First-principles data

Formula & Theory & Remark & Hole barrier from the first layer into the second [eV] \\
\hline
In0.25Al0.125Ga0.625N/AlN, strained to Al0.1875Ga0.8125N (0001) & HSE06 + SOC & this method failed a lab check: barrier for holes & 0.798 \\